Calculated properties

Within PBE0-D3(BJ)//ωB97X-D3(BJ), gaseous RuFCl2 (name: dichlorofluororuthenium) (remark: not checked against measurements; a ground state's spin is unsure) is found to have an adiabatic ionisation energy of 9.82 eV.
Sb_Al in α-Al2O3 (-1 charge state, S = 1/2, symmetry close to C3) was studied in PBEsol on HSE06 geometries, where its total aluminum spin population equals 0.05 electrons, its total oxygen spin population equals 0.45 electrons and its total antimony spin population equals 0.50 electrons.
Within optB88-vdW//rev-vdW-DF2, TiI3 adsorbed on the (110) facet of Al3Ti with Al as the terminating layer (remark: the same calculation in rev-vdW-DF2 missed its lab check on binding energies) is found to have a harmonic-oscillator adsorption free energy at 10 Pa, 200 °C of -1.55 eV, a harmonic-oscillator adsorption free energy at 10 Pa, 300 °C of -1.27 eV and a harmonic-oscillator adsorption free energy at 10 Pa, 400 °C of -1.00 eV.
Within scalar-relativistic r2SCAN, an isolated pair of neutral Cu and Cs atoms (lowest electronic state found, spin-unrestricted) is found to have a ⟨S²⟩ at 1.4 Å of 0.00, a ⟨S²⟩ at 1.5 Å of 0.00, a ⟨S²⟩ at 1.6 Å of 0.00, a ⟨S²⟩ at 1.8 Å of 0.00, a ⟨S²⟩ at 2 Å of 0.00 and a ⟨S²⟩ at 2.2 Å of 0.00.
Zn on Y's site in rhombohedral YOF [R-3m] was studied in r²SCAN, where its Bader charge of the Zn atom in charge state +1 equals 1.42 e and its Bader charge of the Zn atom in charge state -1 equals 1.33 e.
Pca2₁ ZrO2 with 3.12% La on cation sites and 1.56% F on anion sites (zero stress, single Zr31LaO63F SQS, lowest-energy unconstrained switching path found, 32 f.u. reversed) was studied in GGA-PBEsol (remark: not checked against measurements; its saddle is one of uniform reversal), where its ΔEsw (switching barrier) equals 35.9 meV per formula unit.
Within r²SCAN, the V_O-H_i associate in m-ZrO2 (charge +1, at a 3-fold site of O, C1 symmetry, local vibrational mode: the highest of 2) (remark: the H fills the vacancy) is found to have a KE(defect H)/KE(mode) of 0.98.
Within HSE, Al on Si's site next to Au on Si's site in diamond cubic Si [Fd-3m] (charge +1, spin 1/2, about Cs symmetry, nucleus: Si with 3 Si at 2.34 to 2.36 Å and 1 Au at 2.42 Å, with the most spin) is found to have an integrated spin magnetization in the atom's Voronoi volume of 0.213 electrons, a s-projected spin magnetization within the atom's PAW sphere of 0.008 electrons, an atomic p spin population ρp (PAW sphere) of 0.086 electrons and a Nd↑ − Nd↓ in the atom's PAW sphere of 0.001 electrons.
the gas-phase dissociation Zr(NH2)3(NMe2)⁺ → Zr(NH2)3⁺ + NMe2 was studied in ωB97M-V//ωB97X-D3(BJ) (remark: not checked against measurements), where its dissociation energy D_0 equals 2.35 eV.
Within ωB97X-D3(BJ), gaseous c-C5F8⁺ (doublet, cation of: octafluorocyclopentene) is found to have a minimum stockholder (Hirshfeld) spin population at an individual C atom of 0.01 and a highest C Hirshfeld spin population of 0.32.
Within transition-state theory on r2SCAN+rVV10, the reaction Hf-O-H* + GaMe3 → Hf-O-GaMe2* + CH4 (next cycle's ligand exchange; following O-H* + HfCl4 → O-HfCl3* + HCl and then O-HfCl3* + H2O → O-HfCl2(OH)* + HCl and then O-HfCl2(OH)* + H2O → O-HfCl(OH)2* + HCl and then O-HfCl(OH)2* + H2O → O-Hf(OH)3* + HCl; the grafted Hf is bonded to one O and one OH of the surface) on α-cristobalite SiO2(101) with 4.9 single silanols per nm² (1.63 nm² cell) (remark: this method missed its lab check on barriers) is found to have a log₁₀ of the first-order rate constant for reaction from the adsorbed state, in s⁻¹, at 300 °C of 6.2 and a log₁₀ of the first-order rate constant for reaction from the adsorbed state, in s⁻¹, at 400 °C of 7.1.
Within BEEF-vdW on rev-vdW-DF2 geometries, an ordered monolayer of the phosphonic acid C12H27O3P (R-PO(OH)2 → RPO3H* + ½ H2, R = dodecyl) on clean Co(0001) (3.81 molecules per square nanometre, with 1 in the computational cell) (remark: not checked against measurements) is found to have a reaction energy per molecule relative to the uncoated surface and gas-phase molecules (negative = favorable) of -1.65 eV and a work function of the bare surface of 5.14 eV.